Q: What does HSE give for ordered La₃Zn₂Al₀.₅Ga₀.₅ (space group I4/mmm, no. 139) (remark: doubtful: it includes the strain energy of another functional's geometry)?
A: The formation energy from the elements is -0.40 eV atom⁻¹.